Calculated properties

Task: estimate the BEEF-vdW result for polonium-site selenium in Ra2CuPoO6 (No. 225) (on 1 of 4 sublattice sites) (remark: doubtful: it includes the strain energy of another functional's geometry).
Answer: energy of substitution 1.03 eV

Q: What does HISS give for LaLu2TaO7 (No. 63)?
A: The calculated max. energy gap near EF is 6.000 eV and the calculated occupied-unoccupied gap is 6.000 eV.